Simulation summary

At the PBEsol+U+V (U and V by linear response) level, MgCo2Mn2O8 (Imm2) (element: Co) shows a highest PBEsol+U+V on-site magnetic moment of 2.83 μB.
According to r2SCAN meta-GGA, CaCu5-type LaNi₅ (P6/mmm) has a density ρ of 8.56 g/cm^3, a formation energy ΔE_cp relative to the most competing phases of -33 meV atom⁻¹, an atomization energy per atom of 4.77 eV per atom and a density of states at the Fermi level of 0.70 per eV per atom. As measured, LaNi5 (P6/mmm) has a density of 8.3 g/cm³ (298 K, as-cast).
According to r2SCAN+rVV10, CaLaCr2O6 (Pmn21) has a shear modulus of elasticity of 97 GPa and an E of 250 GPa.
According to r2SCAN+U+rVV10, Ni₂V₄O₉ (C2/c) has a shear modulus of elasticity of 89 GPa and an E of 234 GPa.
According to r2SCAN meta-GGA, W₂Mn₃Si (P6₃/mmc) has a volume per atom of 12.7 Å^3/atom.
According to r2SCAN meta-GGA, Ti₆Pd₇Al₁₆ (Fm3̄m) has a volume per atom of 15.5 Å^3/atom.
According to r2SCAN meta-GGA, a (011̄2) slab of Mg₂Rh₃Bi (P3̄m1) has an E_vac − E_F of 4.32 eV.
At the r2SCAN meta-GGA level, a (100) slab of Na₂MnSnS₄ (I4̄) shows a surface energy σ of 0.48 J m-2.
According to r2SCAN meta-GGA, C15 TiCo₂ has a shear modulus of elasticity of 80 GPa and an E of 208 GPa.
According to r2SCAN+rVV10, ordered MgTe₀.₂₅Se₀.₇₅ (I4̄2m) has a density ρ of 3.46 g/cm^3, a formation energy ΔE_cp relative to the most competing phases of 29 meV atom⁻¹ and an atomization energy per atom of 3.57 eV per atom.
According to r2SCAN+rVV10, LiVP₂Se₆ (C2) has a volume per atom of 22.8 Å^3/atom.
At the r2SCAN meta-GGA level, a (0001) slab of KSbTeO₆ (P3̄1c) shows a surface energy σ of 0.36 J m-2.